PBEsol predicts that the band of the Si-N stretch of NH2 bonded to Hf and Si (mixed with the motion of the slab's own bonds; one mode per cell) at the reacting site after the step N-H* + Hf(NMe2)4 → N-Hf(NMe2)3* + HNMe2 on (0001)-oriented β-Si3N4 with 6.0 NH2 and 6.0 NH surface species per nm² (cell area 1.5 nm²) (remark: the product may have lower forms) has a mean bond distance of the stretching bonds of 1.766 Å.

PBEsol predicts that La-substituted wurtzite Al0.67Sc0.33N (2.08% cation-site substitution) (fully relaxed Al31Sc16LaN48 supercell, one special quasi-random structure) (remark: the same calculation in r2SCAN+rVV10 missed its lab check) has a kt2 (electromechanical coupling) of 22.8 %.

rev-vdW-DF2 predicts that CH3CHO adsorbed on the Al/Co-terminated CoAl(110) surface has a change in zero-point energy upon adsorption of 0 eV, a total net Bader charge summed over the adsorbate atoms of -0.97 e, a ΔΦ upon adsorption (1 adsorbate per 0.91 nm²) of -0.51 eV and a highest harmonic vibrational frequency of the adsorbate of 3024 cm⁻¹.

r2SCAN with semicore states predicts that an O atom (bonded to 3 In and 1 Zn at 2.02 to 2.22 Å) in amorphous oxide with a metal composition of In:Ga:Zn = 3:1:1 (defect-free quenched configuration #3) (remark: such values missed their lab check; a learned potential made the glass) has an oxygen-17 quadrupolar coupling C_Q of 2.18 MHz.